First-principles data

C on O's site near the interface of amorphous Al2O3 on amorphous InGa3Zn2O8 (5.9 Å into the amorphous InGa3Zn2O8 from interface 1) was studied in HSE06 (remark: one site in one model; shallow levels aren't counted; includes a wider rearrangement of the stack), where its thermodynamically stable charge state for all Fermi levels in the gap of amorphous InGa<sub>3</sub>Zn<sub>2</sub>O<sub>8</sub> equals 6 e.